First-principles data

LDA predicts that a neutral missing O atom (VO) (next to 3 Al and 1 Li) in ordered spinel LiAl₅O₈ (pure-element reservoirs, 56-atom supercell) (remark: doubtful: it includes the strain energy of another functional's geometry) has a defect formation energy of 7.35 eV.
vdW-DF3-opt1 gives a freestanding sheet of GeSbSe [C2/m] (number of layers: 1) (remark: doubtful: it includes the strain energy of another functional's geometry) an enthalpy of formation of 0.08 eV per atom.
PET-MAD-S 1.6 (machine-learned potential) predicts that LaAg₄In₈ [C2/m] has a bulk elastic modulus of 64 GPa.
mTASK gives the (10-10) surface of Zr2Ni4GaSb [P-3m1] (7.1 Å film) a density of states within about 0.2 eV of the Fermi energy of 0.682 states/eV per atom.
HSE06 gives a neutral missing P atom (VP) in In₂PBi [I4̄2d] (pure-element reservoirs, 32-atom supercell) (remark: doubtful: it includes the strain energy of another functional's geometry) a defect formation energy of 2.54 eV.
r2SCAN gives a neutral B interstitial defect (Bᵢ) in Co₃Pd [P4/mmm] (32-atom cell, Pd-rich growth conditions) a defect formation energy of 0.65 eV.
HISS gives the (100) surface of Fe2Co5Ge [Pbam] (12.2 Å film) (remark: doubtful) a WF of 3.96 eV.
PBEsol gives a slab model of the (110) surface of MgScAu₂ (t ≈ 9 Å, outermost Au atoms replaced with Zn) a WF of 3.86 eV.
LDA gives Pd₃AuSb₈ [R3̄] a density of states within about 0.4 eV of the Fermi energy of 0.368 states/eV per atom.
PBEsol gives a Hf atom occupying a Ta lattice site (HfTa) (site 2 of 2) in TaSi₂C₃ [Cm] (1/6 substitution) a density of states within about 0.4 eV of the Fermi energy of 0.263 states/eV per atom.
HSE06 predicts that BaZnAlSi₂ [I4̄m2] has a density of states within about 0.4 eV of the Fermi energy of 0.315 states/eV per atom.
r2SCAN predicts that a neutral missing N atom (VN) (next to 1 P) in La₃Ni₂N₃P₂ [I4/mmm] (pure-element reservoirs, 50-atom supercell) has a defect formation energy of 2.14 eV.